- Cmce BaSiN2(010) on P-43m Cu3NbS4(110): r2SCAN+rVV10 with HSE06 band edges valence offset (film less substrate) 1.14 eV, conduction offset (film less substrate) 2.70 eV